DFT results

Crystal & Case & Functional & Remark & Result \\
\hline
amorphous InGaZnO$_4$ at zero adsorbate coverage & etch step *In + *OH + HCl(g) → *In-Cl + H2O(g) (HCl turning OH into H2O, with its Cl going to In; once the site has reacted with 1 HCl), in-plane supercell area: 1.16 nm2 & r²SCAN+rVV10 & not checked against measurements; one patch of a glass that a learned potential made; other bonds change too; the path doesn't form the gaseous product; the reference surface relaxed to a lower form & reverse barrier from the adsorbed products 1.15 eV \\
(101) surface of α-cristobalite SiO$_2$ with a single-silanol density of 4.9 nm⁻² & etch step (*O)SiF3 + HCl(g) + NH3(g) → *OH + NH3(g) + SiClF3(g) (HCl breaking the last Si-O back bond, with NH3 as the proton's relay; once the site has reacted with 2 HF), lateral cell size: 1.63 nm² & HSE06-D3(BJ)//r²SCAN+rVV10 with a ωB97M-V cluster correction & r2SCAN+rVV10 missed its lab check on barriers; a higher saddle may lie on the way; the saddle covers only a later part of the step; the saddle covers only part of the step & reverse activation energy from an intermediate 0.50 eV \\
a Si dangling bond (backed by two Si and one O) near the interface of HfSiO4 on Si(001) & 0.7 Å into the Si from interface 1, the upper (001) face of Si against HfSiO4, total charge +1, reaction: Si-H → bare Si + H in a nearby bond & HSE06 & one path at one site in one model; this method missed its lab check & activation energy of the reverse reaction 0.79 eV \\
α-Al$_2$O$_3$(0001) hydroxylated to 15.3 bridging OH/nm² & reaction O-H* + Ga(NMe2)3 → O-Ga(NMe2)2* + HNMe2 (first ligand exchange), computational cell spanning 1.37 nm^2 & r²SCAN+rVV10 & this method missed its lab check on barriers; a lower path may exist; other bonds change too & reverse barrier from the adsorbed products 0.69 eV; effective barrier with desorption included (largest climb from any state to a later one along the reaction path) 0.77 eV \\
Ge(100)-(2×1), with one Br on each dimer atom & etch step (*Ge)GeBr3 → *GeBr + GeBr2(g) (GeBr2 leaving; once the site has reacted with 2 Br2), 1.28 nm² cell & HSE06-D3(BJ)//r²SCAN+rVV10 & r2SCAN+rVV10 missed its lab check on barriers; a state is metallic, and so sensitive to the k-mesh; includes the strain of a crowded layer; may include the relief of strain in an etched pit; other bonds change too; the group first parts from its back bond; the path was followed in a higher electronic state & reverse activation energy from an intermediate 1.05 eV \\
GaP(110) surface without adsorbates & reaction Mg (adatom) + Ga (top layer) → Mg (top layer) + Ga (adatom) (an adatom's exchange into the top layer), 1.25 nm² simulation cell & r²SCAN+rVV10 & not checked against measurements & reverse reaction barrier 1.17 eV \\
Si0.5Ge0.5(100)-(2×1), with one Cl on each dimer atom & etch step Cl(g) → Cl (on the site's own Ge), with none of the surface's bonds parted, though Ge-Ge is stretched to 3.0 Å (the first reaction of Cl• near the Ge-Si dimer bond of (*Ge)2(*SiCl)GeCl), at a site where one Ge atom starts bonded to Cl at 2.16, Ge at 2.44, Ge at 2.45, Si at 2.47 Å, 1.22 nm² cell & RPBE//r²SCAN+rVV10 & r2SCAN+rVV10 missed its lab check on barriers; a structure isn't fully relaxed; another bond may react more easily; its electronic state is in doubt; one random arrangement of the alloy; semilocal DFT tends to lower or remove radicals' barriers; the etchant has already bound at the start; the saddle covers only part of the step; the saddle may be that of another motion & E$_a$,rev 0.08 eV \\
missing O atom near the interface of an Al$_2$O$_3$ film on GaN(0001) & 2.9 Å into the amorphous Al2O3 from interface 2, the N face, (000-1), of GaN against Al2O3, total charge +1, reaction: H in the O vacancy → the vacancy + H on a nearby anion & r²SCAN & one path at one site in one model; the products have a lower arrangement; not checked against measurements & activation energy of the reverse reaction 0.36 eV; energy of reaction (final minus initial state) 2.00 eV \\
NH$_2$/NH-terminated a-Si$_3$N$_4$ (4.3 NH$_2$ nm⁻², 4.3 NH nm⁻²) & etch step (*N)3Si(NH2) + HF(g) → (*N)2SiF(NH2) + *NH (HF breaking the Si-N back bond), scission of the 1.79 Å bond at the Si with starting Si-N bonds of 1.73, 1.73, 1.79 and 1.79 Å, in-plane cell area 1.16 nm² & r²SCAN+rVV10 & this method missed its lab check on barriers; a higher saddle may lie on the way; its edge-sharing tetrahedra may be unusually reactive; one patch of a glass that a learned potential made; one site of one small amorphous model; the product has a lower form; the surface is metastable, as it has a lower form & activation energy of the reverse reaction 1.70 eV \\
clean TiO$_2$-terminated (001) surface of tetragonal SrTiO$_3$ & etch step *TiCl + HCl(g) → *TiCl-Cl + H (on 1 O) (HCl splitting its H-Cl bond; once the site has reacted with 1 HCl), in-plane supercell area: 1.21 nm2 & HSE06-D3(BJ)//r²SCAN+rVV10 & not checked against measurements; a higher saddle may lie on the way; other bonds change too; the product isn't quite the equation's; the saddle covers only a later part of the step; the saddle covers only part of the step; the saddle may be that of another motion & E$_a$,rev 1.28 eV \\
threefold-coordinated Ge atom with one dangling bond and three Ge neighbours, near the interface between SiO$_2$ and Ge(001) & 1.1 Å into the Ge from interface 2, total charge +1, reaction: Ge-H → bare Ge + H in a nearby bond & r²SCAN & one path at one site in one model; the products have a lower arrangement; a carrier stays in the bands, so the reacting atoms have another charge; not checked against measurements & activation energy of the reverse reaction 0.56 eV; energy of reaction (final minus initial state) 1.32 eV \\
H-covered Si(001)-2×1, with one C atom just under the site & reaction BH3(g) + H* → BH2* + H2(g) (exchange with a surface group; the two bonds swap partners) at a surface Si atom, 2.36 nm² simulation cell & rev-vdW-DF2//r²SCAN+rVV10 & not checked against measurements; a barrierless path may exist; a higher saddle may lie on the way; the saddle covers only a later part of the step; the saddle covers only part of the step; the saddle may be that of another motion & reverse barrier from the adsorbed products 0.16 eV \\
Si(111), with one F on each top Si atom & etch step (*Si)SiF3 + Cl(g) → *Si• + SiClF3(g) (Cl• breaking the last Si-Si back bond; once the site has reacted with 2 F2), 1.15 nm² cell & rev-vdW-DF2//r²SCAN+rVV10 & r2SCAN+rVV10 missed its lab check on barriers; an adsorbed atom starts beneath the surface; its electronic state is in doubt; semilocal DFT tends to lower or remove radicals' barriers & reverse barrier from the adsorbed products 3.01 eV; overall activation energy with desorption included, taken as the largest climb from any state to a later one 0.31 eV \\
regular O atom near the interface of Al2O3 on cation-terminated In0.5Ga0.5As(001) & 0.8 Å into the amorphous Al2O3 from interface 2, the lower cation-terminated (001) face of In0.5Ga0.5As against Al2O3, total charge +1, reaction: H in a bond of the channel → H on the interface's O & HISS & one path at one site in one model; the bonds that change differ from those named; the products have a lower arrangement; not checked against measurements & activation energy of the reverse reaction 1.11 eV; energy of reaction (final minus initial state) -0.01 eV \\
an In dangling bond (backed by two As and two O) near the interface of Al2O3 on In-terminated InAs(001) & 1.0 Å into the InAs from interface 1, the upper cation-terminated (001) face of InAs against Al2O3, total charge 0, reaction: In• + HF → In-F + H & r²SCAN & one path at one site in one model; the released atom ends up bonded, not free; an end point may not be fully relaxed; may include a change elsewhere in the stack; a carrier stays in the bands, so the reacting atoms have another charge; not checked against measurements & activation energy of the reverse reaction 0.34 eV \\
hydroxylated monoclinic HfO2(001), with 7.6 bridging OH per nm² & reaction O-H* + HfCl4 → O-HfCl3* + HCl (first ligand exchange), 1.06 nm² cell & HSE06-D3(BJ)//r²SCAN+rVV10 & r2SCAN+rVV10 missed its lab check on barriers; a higher saddle may lie on the way; a lower path may exist; the saddle covers only a later part of the step; the saddle covers only part of the step & reverse barrier from the adsorbed products 0.66 eV \\
bare diamond(100)(2×1) in the symmetric-dimer configuration & etch step NF3(g) → F (on 1 C) + NF2 (near the surface, with no covalent bond to it) (NF3 breaking its N-F bond), lateral cell size: 1.01 nm² & RPBE//r²SCAN+rVV10 & not checked against measurements; a structure isn't fully relaxed; its electronic state is in doubt; r2SCAN+rVV10's magnetism here may be an artefact & activation energy of the reverse reaction 1.91 eV \\
clean (110) surface of GaP & etch step *GaCl + HCl(g) → *GaCl-Cl + H (on 1 P), where Cl is shared with Ga (HCl splitting its H-Cl bond; once the site has reacted with 1 HCl), in-plane supercell area: 1.25 nm2 & rev-vdW-DF2//r²SCAN+rVV10 & not checked against measurements; a higher saddle may lie on the way; the saddle covers only a later part of the step; the saddle covers only part of the step & E$_a$,rev 0.04 eV \\
O vacancy near the interface of SiO$_2$ on Si$_{0.5}$Ge$_{0.5}$(001) strained to Si & 5.7 Å into the amorphous SiO2 from interface 1, total charge +1, reaction: Si-H-Si → Si-Si + H on a nearby anion & r²SCAN & one path at one site in one model; the products have a lower arrangement; not checked against measurements & activation energy of the reverse reaction 1.43 eV; energy of reaction (final minus initial state) 1.04 eV \\
normal Hf-O bond near the interface of a-HfO$_2$ on a MoS$_2$ monolayer & 2.1 Å into the amorphous HfO2 from interface 1, total charge 0, reaction: Hf-O + HF → Hf-F + H-O & HSE06+D3(BJ) & one path at one site in one model; a doubtful saddle; no saddle lies above both ends; not checked against measurements & activation energy of the reverse reaction 1.31 eV \\
a Ge dangling bond (backed by two Ge and one O) near the interface of HfO2 on Ge(001) & 0.4 Å into the Ge from interface 2, the lower (001) face of Ge against HfO2, total charge 0, reaction: Ge-H + H′2 → Ge-H′ + HH′ & RPBE & one path at one site in one model; an end point may not be fully relaxed; more than one step, with one saddle converged; not checked against measurements & activation energy of the reverse reaction 0.51 eV \\
bixbyite In$_2$O$_3$(111) with a bridging hydroxyl coverage of 3.4 OH/nm² & reaction O-H* + Ta(NMe2)5 → O-Ta(NMe2)4* + HNMe2 (first ligand exchange), 1.78 nm² simulation cell & rev-vdW-DF2//r²SCAN+rVV10 & r2SCAN+rVV10 missed its lab check on barriers; a barrierless path may exist; charge probably enters the slab's conduction band, so it's sensitive to the k-mesh and method & reverse barrier from the adsorbed products 0.82 eV \\
a Ga dangling bond (backed by three N) near the interface of SiO2 on the polar faces of GaN & 0.7 Å into the GaN from interface 1, the Ga face, (0001), of GaN against SiO2, total charge 0, reaction: among the atoms of Ga-H + H′2, a step that breaks Ga-O, Ga-H and H-H and forms Ga-H and H-H & r²SCAN+rVV10 & one path at one site in one model; a more direct path may be much lower; the products have a lower arrangement; not checked against measurements & activation energy of the reverse reaction 0.24 eV \\
trivalent Si center back-bonded to two Si atoms and one O atom near the Si(001)/SiO$_2$ interface & 1.2 Å into the Si from interface 1, total charge +1, reaction: Si-H + H on an anion → bare Si + H2 & r²SCAN & one path at one site in one model; the same calculation in HSE06 missed its lab check & activation energy of the reverse reaction 0.56 eV \\
undercoordinated Si atom (two bonds to O, one to Si, one dangling) near the boundary between SiO$_2$ and the (110) surface of Si$_{0.75}$Ge$_{0.25}$ strained to a Si substrate & 1.4 Å into the amorphous SiO2 from interface 1, total charge 0, reaction: Si-H + NH3 → Si-NH2 + H2 & HISS & one path at one site in one model; an end point may not be fully relaxed; more than one step, with one saddle converged; not checked against measurements & activation energy of the reverse reaction 0.91 eV \\
amorphous Ta2O5 with 4.7 OH per nm² & reaction O-Hf(NMe2)3* + H2O → O-Hf(NMe2)2(OH)* + HNMe2 (co-reactant's ligand exchange; following O-H* + Hf(NMe2)4 → O-Hf(NMe2)3* + HNMe2; the grafted Hf is bonded to one O and one OH of the surface), 1.27 nm² cell & RPBE//r²SCAN+rVV10 & r2SCAN+rVV10 missed its lab check on barriers; a barrierless path may exist; a lower path may exist; one patch of a glass that a learned potential made; other bonds change too; the starting surface has a lower form & reverse barrier from the adsorbed products 1.08 eV; overall reaction barrier, maximum energy rise from any state to a subsequent state, including product desorption 0.05 eV \\
AlN(0001), with three F for every four top Al atoms & etch step *AlF + HCl(g) → *AlF-Cl + H (on 1 N), where Cl is shared with Al (HCl splitting its H-Cl bond), at a site with one Al that starts bonded to F at 1.67, N at 1.91, N at 1.93 and N at 1.93 Å, 1.00 nm² cell & HSE06-D3(BJ)//r²SCAN+rVV10 & not checked against measurements; a higher saddle may lie on the way; a lower path may exist; the molecule first splits at other atoms; the polar slab has an unscreened field; the product isn't quite the equation's; the saddle covers only a later part of the step; the saddle covers only part of the step & reverse activation energy from an intermediate 1.20 eV \\
clean (100) surface of MgO & ligand transfer O* + PCl3 → O-PCl2* + Cl*, which hands Cl to a top Mg atom (originally bonded to 5 O), in-plane supercell area: 1.41 nm2 & HSE06-D3(BJ)//r²SCAN+rVV10 & not checked against measurements; a higher saddle may lie on the way; the saddle covers only a later part of the step; the saddle covers only part of the step; the saddle may be that of another motion & E$_a$,rev 0.05 eV \\
a Si dangling bond (backed by two Ge and one O) near the interface of HfO2/SiO2 on Si0.75Ge0.25(001) strained to Si & 0.4 Å into the Si0.75Ge0.25 from interface 4, the lower (001) face of Si0.75Ge0.25 against SiO2, total charge 0, reaction: Si-H + H2S → Si-SH + H2 & HISS & one path at one site in one model; more than one step, with one saddle converged; the products have a lower arrangement; not checked against measurements & activation energy of the reverse reaction 1.18 eV \\
clean (110) surface of InAs & etch step *InF + F2(g) → *InF-F + F (on 1 As), where F is shared with In (F2 splitting its F-F bond; once the site has reacted with 1 F2), in-plane supercell area: 1.57 nm2 & HSE06-D3(BJ)//r²SCAN+rVV10 & not checked against measurements; a barrierless path may exist; a higher saddle may lie on the way; a lower path may exist; the saddle covers only a later part of the step; the saddle covers only part of the step & E$_a$,rev 0.04 eV \\
clean (110) surface of RuO$_2$ & etch step CF4(g) → CF3 (on 1 Ru) + F (on 1 Ru), where the CF3 is held only through its F, with no bond from its C to the surface (CF4 breaking its C-F bond), in-plane supercell area: 1.18 nm2 & rev-vdW-DF2//r²SCAN+rVV10 & not checked against measurements; a far lower form of the product probably exists; its electronic state is in doubt; r2SCAN+rVV10's magnetism here may be an artefact & E$_a$,rev -0.02 eV \\
bare hexagonal La$_2$O$_3$(0001) & etch step SOCl2(g) → Cl (on 2 La) + SOCl (on 1 La and 1 O), with the surface's La-O formed (SOCl2 breaking its S-Cl bond), lateral cell size: 1.20 nm² & r²SCAN+rVV10 & not checked against measurements; a barrierless path may exist; the path starts from an adduct; the saddle covers only a later part of the step; the saddle covers only part of the step & activation energy of the reverse reaction 1.50 eV \\